WMoSi4 (space group Imma) | LDA | density of states within about 0.4 eV of the Fermi level: 0.121 states/eV per atom
L12 Rh₃Hf, Ta incorporated on the Hf sublattice (Ta_Hf), on 1 of 8 sublattice sites | rev-vdW-DF2 | density of states within about 0.4 eV of the Fermi level: 0.892 states/eV per atom
Nb2CN (space group Pmmn), neutral C-on-N antisite, 32-atom cell | GGA-PBEsol | density of states within about 0.4 eV of the Fermi level: 0.391 states/eV per atom
Ti₄Zr₄N₅ (space group P4̄m2, No. 115) | r²SCAN | density of states within about 0.4 eV of the Fermi level: 0.574 states/eV per atom
WZrCS (space group P6̄m2, No. 187) | GGA-PBE | density of states within about 0.4 eV of the Fermi level: 0.422 states/eV per atom
Ta₂AgLiTe₆ (space group C2/m, No. 12) | GGA-PBE | density of states within about 0.4 eV of the Fermi level: 0.223 states/eV per atom
Ru3Pt (space group Imm2) | r²SCAN | density of states within about 0.4 eV of the Fermi level: 1.062 states/eV per atom
TiTaCN (space group P4/mmm, No. 123) | GGA-PBEsol | density of states within about 0.4 eV of the Fermi level: 0.361 states/eV per atom
BiRu₃Hf₃As₂ (space group P3, No. 143) | GGA-PBEsol | density of states within about 0.4 eV of the Fermi level: 0.511 states/eV per atom
Sr (space group Im-3m) | r²SCAN | density of states within about 0.4 eV of the Fermi level: 1.362 states/eV per atom | elastic constant C11: 10.09 GPa | elastic constant C12: 10.46 GPa | elastic constant C44: 9.94 GPa
PtCuTe2 (space group P4/mmm) | LAK | density of states within about 0.4 eV of the Fermi level: 0.496 states/eV per atom
NiSe₂ (space group Pa3̄, No. 205) | GGA-PBE | density of states within about 0.4 eV of the Fermi level: 0.599 states/eV per atom
Ga5AlN5P (space group P3m1), O substituting for N (site 1 of 5), 20% O | LDA | density of states within about 0.4 eV of the Fermi level: 0.143 states/eV per atom
P (space group Cmce, No. 64), S substitutional (S_P), on 1 of 24 sublattice sites | PBEsol+D3(BJ) | density of states within about 0.4 eV of the Fermi level: 0.173 states/eV per atom
MoWTiC₂ (space group R3m, No. 160), neutral C-site vacancy (V_C) (next to 3 Mo and 3 W), calculated in a cell of 35 atoms | GGA-PBEsol | density of states within about 0.4 eV of the Fermi level: 0.540 states/eV per atom
hcp Y, neutral Y interstitial (Yᵢ), calculated in a cell of 36 atoms | LDA | density of states within about 0.4 eV of the Fermi level: 1.597 states/eV per atom